{"formula": "SmCoGe2", "sg": "Cmcm, #63", "xc": "r²SCAN", "remark": "4f levels left out", "calculated electronic band gap [eV]": 0.00}
{"formula": "Na4Nb3SbO12", "sg": "R-3, #148", "xc": "G0W0 with spin-orbit coupling", "calculated electronic band gap [eV]": 4.25}
{"formula": "K3Na3(NO2)Br5", "sg": "P-1, #2", "xc": "HSE06", "calculated electronic band gap [eV]": 4.53}
{"formula": "GaI3Cl6", "sg": "R-3, #148", "xc": "HSE06", "calculated electronic band gap [eV]": 2.66}
{"formula": "Na2C2O4", "sg": "Fddd, #70", "xc": "HSE06", "calculated electronic band gap [eV]": 5.25}
{"formula": "ordered Na0.5Li0.5Ga2", "sg": "P6/mmm, #191", "xc": "r²SCAN", "calculated electronic band gap [eV]": 0.00}
{"formula": "Cu2SiTe2S", "sg": "Cc, #9", "xc": "r2SCAN+rVV10", "calculated electronic band gap [eV]": 0.23}
{"formula": "Na2GeSeCl2", "sg": "Pmn2_1, #31", "xc": "HSE06", "calculated electronic band gap [eV]": 1.06}
{"formula": "AuNbO2Br4", "sg": "I4/m", "xc": "r2SCAN+rVV10", "calculated electronic band gap [eV]": 0.00}
{"formula": "AuAlS2", "sg": "Ibam, #72", "xc": "r2SCAN+D4", "calculated electronic band gap [eV]": 1.73}
{"formula": "β-Li2SO4", "sg": "P2_1/c, #14", "xc": "r²SCAN", "calculated electronic band gap [eV]": 6.93}
{"formula": "Na2TiO3", "sg": "C2/m, #12", "xc": "evGW0", "calculated electronic band gap [eV]": 5.94}
{"formula": "KBiP2Se6", "sg": "Pc, #7", "xc": "r2SCAN+rVV10", "calculated electronic band gap [eV]": 1.47}
{"formula": "M′-SmTaO4", "xc": "HSE06", "remark": "4f levels left out", "calculated electronic band gap [eV]": 5.62, "measured": "SmTaO4 (C2/c): optical gap 3.68 eV (diffuse reflectance)"}
{"formula": "defect chalcopyrite ZnGa2Te4", "xc": "HSE06", "calculated electronic band gap [eV]": 1.89, "measured": "band gap 1.35 eV (defect chalcopyrite, 298 K, structure assignment uncertain)"}
{"formula": "defect chalcopyrite CdGa2Te4", "sg": "I-4, #82", "xc": "an optimally tuned hybrid with spin-orbit coupling", "calculated electronic band gap [eV]": 1.92}